DFT results

Compound & Symmetry & System & Functional & Remark & Result \\
\hline
cubic Y2O3 & Ia-3 & Si on Y's site next to a vacancy of Y, charge -1, spin 1/2, on the Y site with 6 O at a mean 2.28 Å and the Y site with 6 O at a mean 2.28 Å, about C1 symmetry & DFT-HSE06 & this charge is never the stable one & total net spin on oxygen atoms 1.02 electrons; total net spin on silicon atoms 0.00 electrons; total net spin on yttrium atoms -0.02 electrons \\
m-zirconium(IV) oxide & - & platinum replacing zirconium, -1 charge state, S = 1/2, symmetry close to C1 & r2SCAN on HSE06 geometries & this charge is never the stable one & total net spin on oxygen atoms 0.31 electrons; total net spin on platinum atoms 0.64 electrons; total net spin on zirconium atoms 0.05 electrons \\